crystal & symmetry & case & theory & remark & result \\
\hline
an O vacancy with added 2 H near the interface of amorphous ZrO2 on amorphous SiO2 & - & 1.2 Å into the amorphous ZrO2 from interface 1 & HSE06 & one site in one model; a metastable level; the passivant doesn't stay bonded at the defect; this method missed its lab check & E(+3/+2) − E_V, with E_V of amorphous ZrO2 1.98 eV \\
cubic ordered Ga0.25Al0.75P & P-43m & tungsten incorporated on the aluminum sublattice (W(Al)), ordered phase of the alloy & r2SCAN & the spin is unsure & no. of unpaired e⁻ (charge +2) 1; no. of unpaired e⁻ (charge +1) 2; no. of unpaired e⁻ (charge 0) 1; local magnetic moment on the W atom in charge state +2, within its PAW sphere 0.79 μ_B; local magnetic moment on the W atom in charge state +1, within its PAW sphere 1.51 μ_B; local magnetic moment on the W atom in charge state 0, within its PAW sphere 0.78 μ_B \\
aqueous-phase scission of the germanium–silicon bond in Ge(SiH3)(OH)2-SiH3 (a molecular model for SiGe) by HF & - & direct reaction in 1 M etchant without forming an adduct, 2 extra explicit solvent waters & ωB97M-V/SMD//B3LYP-D4 & this method missed its lab check; ωB97M-V's barriers for Ge and SiGe are far above those from measured etch rates & Gibbs free energy barrier at 25 °C (largest rise from the reactants or any preceding minimum) 157.8 kJ mol⁻¹; log10 of the Eyring rate constant per bond (s⁻¹) at 25 °C and 1 M etchant -14.9; per-bond log_10(k_TST/L mol⁻¹ s⁻¹) at 25 °C in the dilute limit -14.9 \\
interstitial H in a stack of monoclinic HfO2(010) sandwiched between Mo(110) electrodes & - & in m-HfO2, 3.5 Å from the electrode surface plane at interface 1, areal density 9.4×10¹³ cm⁻² & r2SCAN & one site in one model; the defect moves or rebonds away from this site; only one void was searched; not checked against measurements & E_f(E_F,electrode) relative to molecular H2 0.42 eV \\
loss of one Br atom from adsorbed MoBr4 to the Mo(110) surface, leaving MoBr3* and Br*, at an oxygen precoverage of 10.7 atoms per nm² & - & surface cell area 1.12 nm² & r²SCAN+rVV10//rev-vdW-DF2 & the same calculation in rev-vdW-DF2 missed its lab check on clean surfaces' barriers; the layer has a lower arrangement that the search missed; the layer rearranges into a higher form than its reference, and a lower one may exist; the clean surface's value is doubtful & coverage-induced shift of the transition-state energy from its clean-surface value, both relative to the gas phase 3.47 eV \\
reaction Ru(PhEt)(chd)* → Ru(cyclo[CH2CHCHCHCHCH])(PhEt)* + H* on Ru(10-15) precovered with 11.8 H per nm² & - & 1.69 nm² cell, PhEt: ethylbenzene, chd: 1,3-cyclohexadiene & harmonic transition-state theory on optB88-vdW//rev-vdW-DF2 & the same calculation in rev-vdW-DF2 missed its lab check on clean surfaces' barriers; an adsorbate's ring lies on the surface, and has nearly left its metal; the barrier may be too low, as DFT didn't follow the whole path; may be too fast, as any rise to the separated fragments isn't counted & decadic logarithm of the forward rate coefficient in s⁻¹ at 200 °C 8.4; decadic logarithm of the forward rate coefficient in s⁻¹ at 300 °C 9.1; decadic logarithm of the forward rate coefficient in s⁻¹ at 400 °C 9.7 \\
orthorhombic Si2N2O & Cmc21 & antimony incorporated on the silicon sublattice (Sb(Si)), net spin moment: 0 μB for charge -1, 1 μB for charge -2 & DD-r²SCAN & one charge is never the lowest (negative U); the same atoms are lower as another defect; such values missed their lab check & FWHM at 0 K of the luminescence from hole capture by a centre of charge -2 0.56 eV \\
uncovered (110) surface of SnO2 with the rutile structure & - & ordered monolayer of the carboxylic acid C19H38O2 (R-COOH → RCOO* + H*, R = octadecyl, H* on a surface anion), areal density 4.66 nm⁻², 2-molecule supercell & r²SCAN+rVV10 on rev-vdW-DF2 geometries & not checked against measurements; sensitive to the slab's thickness; not every molecule is bonded to the surface; protons moved, so the layer isn't quite the equation's product & grafting energy per molecule from the vapour onto the ungrafted surface (favourable when negative) -3.56 eV \\
cubic Pt & Fm-3m & fully relaxed (110)[1-10] shear deformation & r2SCAN & a lower, probably false magnetic state was set aside; past the first instability in r2SCAN & length of the most stretched Pt–Pt bond at 21% shear strain 2.994 angstrom; length of the most stretched Pt–Pt bond at 22.8% shear strain 3.015 angstrom; length of the most stretched Pt–Pt bond at 24.5% shear strain 3.035 angstrom \\
NH2O⁻-driven scission of the Si–P bond of SiH2(OH)–PH2, a cluster model of P-doped silicon, in aqueous solution & - & 3 added explicit waters, c(etchant) = 1 mol/L, along the associative path & ωB97M-V/C-PCM//B3LYP-D4 & this method missed its lab check & Gibbs free energy barrier at 25 °C (largest rise from the reactants or any preceding minimum) 38.1 kJ mol⁻¹; log10 of the Eyring rate constant per bond (s⁻¹) at 25 °C and 1 M etchant 6.1 \\
alpha-Al2O3 & R-3c & nitrogen–silicon defect pair (N(O)–Si(Al)), charge -2, C1 symmetry, local vibrational mode: the only one, shared by the defect's N and Si & r2SCAN & its lab check passed, but had no case like this & isotopic shift Δν in the harmonic approximation (³⁰Si relative to ²⁸Si at the Si atom of the defect) -7.3 cm-1; Δω_harm (¹⁴N → ¹⁵N at the defect N) -21.8 cm-1 \\
Ca2Pt2Cd & Immm & (011) top surface, current in that plane and perpendicular to [100], single crystal with fully diffuse surfaces & r²SCAN + a Boltzmann size-effect model & not checked against measurements; its bulk resistivity comes from a calculation that missed its lab check & 295 K resistivity of a 5 nm-thick film 32.4 μΩ-cm; 295 K resistivity of a 10 nm-thick film 23.1 μΩ-cm; 295 K resistivity of a 20 nm-thick film 17.9 μΩ-cm \\
pre-reactive complex of the abstraction RuH2(PF3)4 + Cl → RuH(PF3)4 + HCl in the gas phase & - & total electron spin 1/2 & ωB97X-D3(BJ) & - & Ru-H bond length (bond that breaks during the reaction) 1.61 angstrom; Mayer bond order of the reaction's scissile Ru–H bond 0.78; d(Cl–H) for the bond formed by the reaction 2.60 angstrom; Mayer bond order of the new Cl–H bond made by the reaction 0.03 \\
the reaction Ir(cod)(Cp)* + O* → Ir(cod)* + cyclo[CH(O)CHCHCHCH]* on Ir(211) precovered with 7.7 O per nm² & - & 1.82 nm² cell, cod: 1,5-cyclooctadiene & harmonic transition-state theory on RPBE//rev-vdW-DF2 & the path may rise further; the barrier may be too low, as DFT didn't follow the whole path; only an estimate, as no saddle converged; may be too fast, as any rise to the separated fragments isn't counted & log10 of the forward rate constant in site⁻¹ s⁻¹ at 200 °C and unit coverages -0.5; log10 of the forward rate constant in site⁻¹ s⁻¹ at 300 °C and unit coverages 1.9; log10 of the forward rate constant in site⁻¹ s⁻¹ at 400 °C and unit coverages 3.5 \\
Ge(GeH3)(OH)2-GeH3 + H2SO5 reaction in water (Ge–Ge bond oxidation, Ge cluster model) & - & multi-step oxidation pathway, 3 extra explicit waters, 1 mol L⁻¹ pre-associated etchant & ωB97M-V/C-PCM//B3LYP-D4 & this method missed its lab check; the change with temperature is unreliable; probably too high, as this functional overestimates saddles with a long O-O bond; ωB97M-V's barriers for Ge and SiGe are far above those from measured etch rates & lg(k/s⁻¹) per bond from Eyring theory at 80 °C and c(preassociated etchant) = 1 mol/L -4.7; lg(k/s⁻¹) per bond from Eyring theory at 130 °C and c(preassociated etchant) = 1 mol/L -3.7 \\
C_3≡C• near the diamond(111) interface with SiO2 & - & 0.9 Å into the diamond from interface 2 & HSE06 & one site in one model; this method failed its lab check on Si and SiC & effective correlation energy U for defect charge q = 0 3.19 eV \\
amorphous In-Ga-Zn oxide (In:Ga:Zn = 3:2:1) & - & In atom (bonded to 5 O at 2.08 to 2.32 Å), defect-free, quenched sample 4 & r²SCAN with semicore states & such values missed their lab check, which had only other elements; a learned potential made the glass & ¹¹⁵In quadrupolar coupling constant C_Q -323 MHz \\
C-type Y2O3 & - & hafnium–zirconium defect pair (Hf(Y)–Zr(Y)), charge +1, spin 1/2, on the Y site with 6 O at a mean 2.28 Å and the Y site with 6 O at a mean 2.28 Å, about C1 symmetry, nucleus: Y with 6 O at 2.24 to 2.36 Å, 3.83 Å from the atom with the most spin & HSE06 & hardly checked against measurements for such a metal; the isotropic part lacks core polarization & yttrium-89 principal hyperfine coupling closest to zero -3.26 MHz; yttrium-89 principal hyperfine coupling of intermediate magnitude -4.14 MHz; ⁸⁹Y principal hyperfine coupling constant (largest in magnitude) -8.88 MHz \\
hexagonal MoP (molybdenum phosphide) & P-6m2 & vacancy-assisted chromium migration, on the Mo sublattice, in a pair with one Mo vacancy & r2SCAN & this method missed its lab check & extrinsic diffusion activation energy (fixed vacancy concentration) 3.87 eV \\
bare NiO(100) & - & reaction NiCl2* + PMe3(g) → NiCl2(PMe3)* at a top Ni atom (originally bonded to 5 O), 1.38 nm² cell & RPBE//r²SCAN+rVV10 & not checked against measurements & energy change on ligand uptake -0.52 eV \\
initially clean NbN(100) with 5.2 nm⁻² of N replaced, each by 3 Cl & - & 0.78 nm² surface cell & r²SCAN+rVV10 & a rebuilt layer, which a real surface needn't reach; from a provisional projection; the slab may be too thin & average Nb-N back-bond ICOHP before surface modification (bonds that stay intact, surface Nb that receives 1 added Cl) -3.33 eV; ICOHP_avg,after of retained Nb–N back bonds for surface Nb coordinated by 1 added Cl -3.41 eV \\
aqueous conversion of [Y(C2H3O2)(OH)(H2O)5]⁺ (distorted dodecahedral, singlet, ligand bound by 2 carboxyl O) to [Y(C2H3O2)(OH)(H2O)6]⁺ (square antiprismatic, singlet, ligand bound by 1 carboxyl O) & - & balanced by liquid water; ligand, in any protonation state: acetate & PBE0-D3(BJ)/SMD//B3LYP-D4 with no outer waters & not checked against measurements & standard ΔG at 25 °C 11.0 kJ mol⁻¹ \\
amorphous Ga-Zn oxide (Ga:Zn = 1:1) & - & Zn atom (neighbours O at 1.91, 1.94, 1.98 and 2.14 Å; nearest metal Ga at 2.76 Å; 2.2 Å from the defect) at interstitial H (charge +1; as a hydroxyl; nearest metals Zn at 2.2 Å, Zn at 2.5 Å, Ga at 2.7 Å, Zn at 2.7 Å and Ga at 2.8 Å) & LAK on r²SCAN geometries & such values missed their lab check; a learned potential made the glass; includes a lasting rearrangement of the glass & C_Q (e²qQ/h) of ⁶⁷Zn 27.1 MHz; electric field gradient asymmetry parameter 0.81 \\
Mn at the coincidence interface of Cu(111) with Ta-terminated rock-salt TaN(111) & - & most stable site, one solute atom per 0.72 nm², matched at 13:9 surface cells, rotated by 13.9°, TaN strained by -2.3% and -2.3% & r2SCAN & an idealized interface, with no sites tried inside the TaN; the partner has distorted & solute-to-nearest-Cu distance for the Mn solute 2.48 angstrom; Bader charge of the Mn solute 0.70 e; magnetic moment of the Mn solute (Hirshfeld) 3.90 μ_B; Voronoi cell volume of the Mn solute 12.2 Å3 \\
HfSiO4 & I41/amd & Co on Hf's site, charge -1, spin 2, about C2v symmetry, nucleus: O with 1 Si at 1.63 Å, 1 Co at 2.03 Å and 1 Hf at 2.23 Å, 2.03 Å from the atom with the most spin, mean of 2 alike & PBEsol on HSE06 geometries & - & isotropic hyperfine interaction with the oxygen-17 nucleus -17.2 MHz; ¹⁷O dipolar hyperfine coupling T (A∥ = a_iso + 2T) -2.38 MHz; local spin population from Voronoi analysis 0.116 electrons \\
amorphous In-Ga-O with In:Ga = 1:5 & - & Ga atom (bonded to 4 O at 1.85 to 1.87 Å), non-defective cell, melt-quench realization 3 & LAK on r²SCAN geometries & such values missed their lab check; a learned potential made the glass & ⁷¹Ga quadrupole coupling constant (C_Q) 24.8 MHz \\
amorphous InGaZnO_x (In/Ga/Zn molar ratio 1/3/6) & - & O atom (bonded to 1 Ga and 2 Zn; 3.38 Å from the defect) at interstitial H (charge -1; as H on metal; nearest metals Zn at 1.7 Å, Zn at 1.7 Å, Ga at 2.9 Å, Zn at 3.1 Å and Ga at 3.4 Å) & HSE06 on r²SCAN geometries & such values missed their lab check; a learned potential made the glass; usually not the lowest form at this charge & ¹⁷O NMR quadrupolar coupling parameter C_Q 5.04 MHz \\
monoclinic ZrO2 & P21/c & hafnium incorporated on the zirconium sublattice (Hf(Zr)) & HSE06 & a further charge may be stable & only stable charge state q 0.00 e \\
tetragonal TiTaN2 (titanium tantalum nitride) & I41/amd & interstitial oxygen (O(i)) diffusion, oxygen substitutes for and ejects a lattice nitrogen atom during migration, along [001], where diffusion is fastest & PBEsol + harmonic transition-state theory on rescaled r²SCAN geometries and vibrations & not checked against measurements; the real crystal is probably full of vacancies, unlike this ideal one; one saddle of the network is mostly a move of host atoms, with an assumed prefactor; most of the impurity would be trapped at vacancies, so a measured diffusivity would be lower & base-10 logarithm of the diffusivity D (m²/s) at 100 °C -27.5; base-10 logarithm of the diffusivity D (m²/s) at 400 °C -18.0; base-10 logarithm of the diffusivity D (m²/s) at 800 °C -13.7; effective activation energy of diffusivity, −k_B d(ln D)/d(1/T), at 400 °C 1.57 eV; common logarithm of the diffusion frequency factor D₀ in m²/s at 400 °C -6.3 \\
initially bare rutile GeO2(110), after replacing 2.8 O per nm² by S & - & 1.07 nm² surface cell & rev-vdW-DF2//r²SCAN+rVV10 & sensitive to the slab's thickness & shift of the vacuum level from the unmodified surface, relative to the potential deep in the slab -0.12 eV \\
otherwise H-covered Si(001)-2×1 & - & band of the twist of GeH2 bonded to two Ge (one mode per cell) at the reacting site after the step Ge2H6(g) → Ge2H5* + H* (at the two atoms of one dimer (bare Ge and bare Ge)), 2.4 nm² cell & PBEsol & the product may have lower forms & harmonic frequency ω 596 cm-1 \\
rearranged bare-surface C54-TiSi2(001) with 3.8 I atoms per nm² adsorbed & - & 1.57 nm² surface cell & RPBE//r²SCAN+rVV10 & a rebuilt layer, which a real surface needn't reach; r2SCAN+rVV10's magnetism here may be an artefact & work function Φ 4.82 eV; work function change relative to the unmodified surface 0.52 eV \\